Calculated properties

tetragonal N5Ta4 (I4/m), hydrogen trapped by the nitrogen vacancy, minimum-energy site among the crystallographically distinct N positions | RPBE on rescaled r2SCAN geometries (remark: not checked against measurements) | log₁₀ cv for 50% H trapping at 100 °C (cv in vacancies per host atom): -19.6 | log₁₀ cv for 50% H trapping at 400 °C (cv in vacancies per host atom): -10.9 | log₁₀ cv for 50% H trapping at 800 °C (cv in vacancies per host atom): -6.9
tetragonal molybdenum disilicide (MoSi2) (I4/mmm), hydrogen trapped by the silicon vacancy | PBEsol on rescaled r2SCAN geometries (remark: not checked against measurements) | log₁₀ cv for 50% H trapping at 100 °C (cv in vacancies per host atom): -21.4 | log₁₀ cv for 50% H trapping at 400 °C (cv in vacancies per host atom): -12.1 | log₁₀ cv for 50% H trapping at 800 °C (cv in vacancies per host atom): -7.9